Calculated properties

| Compound | System | Method | Remark | Reaction energy per added molecule (on going from 3.81 to 4.36 per nm², negative if favourable) [eV] | Reaction energy per added molecule (on going from 4.36 to 5.08 per nm², negative if favourable) [eV] |
|---|---|---|---|---|---|
| (0001) face of bare rhenium | ordered monolayer of the amine C8H19N (R-NH2 → RNH2*, R = octyl) | optB88-vdW on rev-vdW-DF2 geometries | not checked against measurements; a small difference, which magnifies errors | -0.9 | -1.5 |